Calculated properties

crystal & space group & method & calculated minimum vertical gap between the valence and conduction bands [eV] \\
\hline
Mg4TlBi3 & P4/mmm & HSE06 & 0.67 \\